tetragonal Pd5AgSi (P4/mmm) was studied in HISS (remark: without LO-TO splitting), where its highest optical phonon frequency at Γ equals 353 cm-1.

Within HSE06, tetragonal La4Pd3O8 (I4/mmm) ((001) in-plane biaxial strain of -0.8%) is found to have an electronic density of states near the Fermi level (within about 0.4 eV) of 0.135 states/eV per atom, a strain-induced change in total energy of 2.545 meV/atom and a mean in-plane stress (negative in compression) of -3.470 GPa.